DFT results

At the AM05 level, a neutral N vacancy (next to 1 Al, 2 Ga and 1 In) in InGa3Al2N6 [P2] (24-atom cell, from the pure elements) (remark: doubtful: it includes the strain energy of another functional's geometry) shows a defect formation energy of 3.55 eV.

According to HSE06 hybrid DFT, a neutral Ga vacancy (VGa) in CuZn<sub>2</sub>GaSe<sub>4</sub> [R3m] (32-atom cell, from the pure elements) (remark: doubtful: it includes the strain energy of another functional's geometry) has a defect formation energy of 0.00 eV.

At the PET-MAD-S 1.6 (machine-learned potential) level, neutral Te on the Cd site (TeCd) (site 4 of 6) in Cd<sub>2</sub>STe [P3m1] (36-atom cell, from the pure elements) shows a defect formation energy of 2.49 eV.

At the DFT-LDA level, a neutral S vacancy (VS) (site 5 of 7) in TaW<sub>3</sub>S<sub>7</sub>Te [P1] (24-atom cell, from the pure elements) (remark: doubtful: it includes the strain energy of another functional's geometry) shows a defect formation energy of 3.70 eV.

According to OFR2, a neutral Ga vacancy (VGa) (site 2 of 3) in InGa<sub>5</sub>AsSb<sub>5</sub> [P2] (24-atom cell, from the pure elements) (remark: doubtful: it includes the strain energy of another functional's geometry) has a defect formation energy of 2.15 eV.

According to vdW-DF-C09, a neutral Pt-on-S antisite (site 5 of 5) in Sn2Pt2S7Te [Cm] (24-atom cell, from the pure elements) (remark: doubtful: it includes the strain energy of another functional's geometry) has a defect formation energy of 2.25 eV.

At the rVV10 level, neutral Bi on the In site (BiIn) (site 3 of 3) in BiIn<sub>3</sub>Sb<sub>2</sub>Te<sub>9</sub> [P1] (30-atom cell, from the pure elements) shows a defect formation energy of 0.07 eV.

At the HSE06 hybrid DFT level, a neutral Nb vacancy (VNb) (site 1 of 3) in TaNb<sub>3</sub>C<sub>2</sub> [Pmn2<sub>1</sub>] (24-atom cell, from the pure elements) (remark: doubtful: it includes the strain energy of another functional's geometry) shows a defect formation energy of 5.58 eV.

At the BEEF-vdW level, a neutral N interstitial in PtPd5 [C2/m] (36-atom cell, Pt-rich) (remark: doubtful: it includes the strain energy of another functional's geometry) shows a defect formation energy of 2.31 eV.

At the DFT (PBEsol) level, neutral Mg on the Au site (MgAu) (site 4 of 5) in MgPd<sub>3</sub>Au<sub>12</sub> [P4/mmm] (32-atom cell, from the pure elements) shows a defect formation energy of -1.21 eV.

At the HSE06 hybrid DFT level, neutral Al on the Hf site (AlHf) in HfAuAl [P31m] (27-atom cell, from the pure elements) (remark: doubtful: it includes the strain energy of another functional's geometry) shows a defect formation energy of 0.98 eV.

According to r2SCAN meta-GGA, a neutral Al vacancy (VAl) in AlB<sub>3</sub>N<sub>4</sub> [P-43m] (64-atom cell, from the pure elements) has a defect formation energy of 6.49 eV.

At the SOGGA level, a neutral Mg-on-Ag antisite (8-fold site) in Mg3Ag4Al [R-3m] (32-atom cell, from the pure elements) (remark: doubtful: it includes the strain energy of another functional's geometry) shows a defect formation energy of 0.62 eV.

At the MACE-MPA-0 (machine-learned potential) level, a neutral Y vacancy (VY) in La<sub>2</sub>YPt<sub>2</sub> [P4/mbm] (30-atom cell, from the pure elements) shows a defect formation energy of 1.16 eV.

At the HSE06 hybrid DFT level, a neutral Cu vacancy (VCu) in Pt<sub>3</sub>CuAl<sub>2</sub> [P4/mmm] (24-atom cell, from the pure elements) (remark: doubtful: it includes the strain energy of another functional's geometry) shows a defect formation energy of 1.09 eV.

According to DFT (PBEsol), a neutral Zn vacancy (VZn) in Hg<sub>2</sub>ZnO<sub>3</sub> [Cmc2<sub>1</sub>] (36-atom cell, from the pure elements) has a defect formation energy of 5.46 eV.